Simulation summary

Sn2CuAu2Ni in Immm, under uniaxial strain of +2.25% in the [001] direction, other dimensions fixed by PBEsol => softest optical mode frequency at q = 0 (negative if unstable) 49.64 1/cm